Calculated properties

formula & space group & theory & result \\
\hline
Y$_{3}$Ni$_{2}$Zn$_{9}$ & Immm & r²SCAN & imaginary dielectric function ε$_{2}$ (interband only) at 0.5 eV 100; imaginary dielectric function ε$_{2}$ (interband only) at 0.75 eV 58; imaginary dielectric function ε$_{2}$ (interband only) at 1 eV 49; imaginary dielectric function ε$_{2}$ (interband only) at 1.25 eV 32; imaginary dielectric function ε$_{2}$ (interband only) at 1.5 eV 22; imaginary dielectric function ε$_{2}$ (interband only) at 2 eV 14 \\
Ni$_{6}$Zn$_{5}$Ge & Immm & r²SCAN & imaginary dielectric function ε$_{2}$ (interband only) at 3 eV 7.5; imaginary dielectric function ε$_{2}$ (interband only) at 5 eV 8.6 \\
NiPd2AuAl4 & R-3m & r²SCAN & imaginary dielectric function ε$_{2}$ (interband only) at 3 eV 13; imaginary dielectric function ε$_{2}$ (interband only) at 5 eV 6.0 \\
Mg3Ag4Zn & I4/mmm & r²SCAN & imaginary dielectric function ε$_{2}$ (interband only) at 3 eV 6.4; imaginary dielectric function ε$_{2}$ (interband only) at 5 eV 2.3 \\
ScRuIn$_{5}$ & P4/mmm & r²SCAN & imaginary dielectric function ε$_{2}$ (interband only) at 3 eV 17; imaginary dielectric function ε$_{2}$ (interband only) at 5 eV 9.7 \\
LaYIr$_{2}$Ga$_{4}$ & Amm2 & r²SCAN & imaginary dielectric function ε$_{2}$ (interband only) at 3 eV 16; imaginary dielectric function ε$_{2}$ (interband only) at 5 eV 8.8 \\
Sc$_{8}$Ru$_{2}$Sn & Imm2 & r²SCAN & imaginary dielectric function ε$_{2}$ (interband only) at 0.5 eV 52; imaginary dielectric function ε$_{2}$ (interband only) at 0.75 eV 37; imaginary dielectric function ε$_{2}$ (interband only) at 1 eV 25; imaginary dielectric function ε$_{2}$ (interband only) at 1.25 eV 23; imaginary dielectric function ε$_{2}$ (interband only) at 1.5 eV 20; imaginary dielectric function ε$_{2}$ (interband only) at 2 eV 19 \\
Sc6Ru5Sb & Immm & r²SCAN & imaginary dielectric function ε$_{2}$ (interband only) at 3 eV 16; imaginary dielectric function ε$_{2}$ (interband only) at 5 eV 12 \\
Mg$_{3}$Pd$_{2}$ & R-3 & r²SCAN & imaginary dielectric function ε$_{2}$ (interband only) at 0.5 eV 96; imaginary dielectric function ε$_{2}$ (interband only) at 0.75 eV 44; imaginary dielectric function ε$_{2}$ (interband only) at 1 eV 25; imaginary dielectric function ε$_{2}$ (interband only) at 1.25 eV 15; imaginary dielectric function ε$_{2}$ (interband only) at 1.5 eV 13; imaginary dielectric function ε$_{2}$ (interband only) at 2 eV 9.7 \\
YScCu$_{2}$ & P4/mmm & r²SCAN & imaginary dielectric function ε$_{2}$ (interband only) at 3 eV 6.7; imaginary dielectric function ε$_{2}$ (interband only) at 5 eV 7.8 \\
Sr$_{2}$NiGe$_{2}$ & C2/m & r²SCAN & imaginary dielectric function ε$_{2}$ (interband only) at 0.5 eV 33; imaginary dielectric function ε$_{2}$ (interband only) at 0.75 eV 16; imaginary dielectric function ε$_{2}$ (interband only) at 1 eV 14; imaginary dielectric function ε$_{2}$ (interband only) at 1.25 eV 13; imaginary dielectric function ε$_{2}$ (interband only) at 1.5 eV 11; imaginary dielectric function ε$_{2}$ (interband only) at 2 eV 12 \\
Zr$_{3}$Ti$_{2}$Sn$_{3}$ & P6$_{3}$/mcm & r²SCAN & imaginary dielectric function ε$_{2}$ (interband only) at 0.5 eV 45; imaginary dielectric function ε$_{2}$ (interband only) at 0.75 eV 31; imaginary dielectric function ε$_{2}$ (interband only) at 1 eV 23; imaginary dielectric function ε$_{2}$ (interband only) at 1.25 eV 21; imaginary dielectric function ε$_{2}$ (interband only) at 1.5 eV 24; imaginary dielectric function ε$_{2}$ (interband only) at 2 eV 24 \\
YAuTe2 & Amm2 & r²SCAN+rVV10 & imaginary dielectric function ε$_{2}$ (interband only) at 3 eV 7.8; imaginary dielectric function ε$_{2}$ (interband only) at 5 eV 9.1 \\
YZn$_{3}$ & Pnma & r²SCAN & imaginary dielectric function ε$_{2}$ (interband only) at 3 eV 14; imaginary dielectric function ε$_{2}$ (interband only) at 5 eV 7.5 \\
Y$_{2}$Zn$_{2}$Se & R-3m & r²SCAN & imaginary dielectric function ε$_{2}$ (interband only) at 0.5 eV 30; imaginary dielectric function ε$_{2}$ (interband only) at 0.75 eV 25; imaginary dielectric function ε$_{2}$ (interband only) at 1 eV 22; imaginary dielectric function ε$_{2}$ (interband only) at 1.25 eV 21; imaginary dielectric function ε$_{2}$ (interband only) at 1.5 eV 15; imaginary dielectric function ε$_{2}$ (interband only) at 2 eV 8.4 \\
BaRhIrSb$_{2}$ & I-4m2 & r²SCAN+rVV10 & imaginary dielectric function ε$_{2}$ (interband only) at 0.5 eV 26; imaginary dielectric function ε$_{2}$ (interband only) at 0.75 eV 22; imaginary dielectric function ε$_{2}$ (interband only) at 1 eV 20; imaginary dielectric function ε$_{2}$ (interband only) at 1.25 eV 19; imaginary dielectric function ε$_{2}$ (interband only) at 1.5 eV 15; imaginary dielectric function ε$_{2}$ (interband only) at 2 eV 14 \\
La2AgZn3 & Fmmm & r²SCAN & imaginary dielectric function ε$_{2}$ (interband only) at 3 eV 6.0; imaginary dielectric function ε$_{2}$ (interband only) at 5 eV 5.9 \\
Ce$_{6}$Mg$_{23}$Si & Fm-3m & r²SCAN & imaginary dielectric function ε$_{2}$ (interband only) at 0.5 eV 91; imaginary dielectric function ε$_{2}$ (interband only) at 0.75 eV 79; imaginary dielectric function ε$_{2}$ (interband only) at 1 eV 49; imaginary dielectric function ε$_{2}$ (interband only) at 1.25 eV 36; imaginary dielectric function ε$_{2}$ (interband only) at 1.5 eV 29; imaginary dielectric function ε$_{2}$ (interband only) at 2 eV 17 \\
Sc3Ir2In3 & P-62m & r²SCAN & imaginary dielectric function ε$_{2}$ (interband only) at 3 eV 13; imaginary dielectric function ε$_{2}$ (interband only) at 5 eV 8.6 \\
bct Sn & I4/mmm & r²SCAN & imaginary dielectric function ε$_{2}$ (interband only) at 3 eV 7.4; imaginary dielectric function ε$_{2}$ (interband only) at 5 eV 2.4 \\
TaFeRhZn & F-43m & r²SCAN & imaginary dielectric function ε$_{2}$ (interband only) at 0.5 eV 65; imaginary dielectric function ε$_{2}$ (interband only) at 0.75 eV 41; imaginary dielectric function ε$_{2}$ (interband only) at 1 eV 32; imaginary dielectric function ε$_{2}$ (interband only) at 1.25 eV 27; imaginary dielectric function ε$_{2}$ (interband only) at 1.5 eV 24; imaginary dielectric function ε$_{2}$ (interband only) at 2 eV 22 \\
La$_{2}$Pt$_{4}$SnSb$_{3}$ & P-4m2 & r²SCAN & imaginary dielectric function ε$_{2}$ (interband only) at 3 eV 12; imaginary dielectric function ε$_{2}$ (interband only) at 5 eV 7.9 \\
Cr2N & I41/amd & r²SCAN & imaginary dielectric function ε$_{2}$ (interband only) at 0.5 eV 27; imaginary dielectric function ε$_{2}$ (interband only) at 0.75 eV 16; imaginary dielectric function ε$_{2}$ (interband only) at 1 eV 15; imaginary dielectric function ε$_{2}$ (interband only) at 1.25 eV 17; imaginary dielectric function ε$_{2}$ (interband only) at 1.5 eV 22; imaginary dielectric function ε$_{2}$ (interband only) at 2 eV 13 \\
TiPd$_{4}$Zn$_{2}$Ga & P4/mmm & r²SCAN & imaginary dielectric function ε$_{2}$ (interband only) at 3 eV 15; imaginary dielectric function ε$_{2}$ (interband only) at 5 eV 8.0 \\